Calculated properties

r²SCAN+U run on Ta₂CrSr₃O₉ (space group P-3m1) finished: elastic constant (C11) = 318 GPa, elastic constant (C12) = 111 GPa, elastic constant (C13) = 128 GPa, elastic constant (C33) = 305 GPa, elastic constant (C44) = 120 GPa, elastic constant (C14) = -21.9 GPa
r²SCAN+rVV10 run on TcBr₂ (space group C2/m) finished: elastic constant (C46) = 5.6 GPa